Calculated properties

[DFT (r2SCAN)] ScCo2B2 in I4/mmm, (103) surface, no spin: surface energy = 2.33 J/m2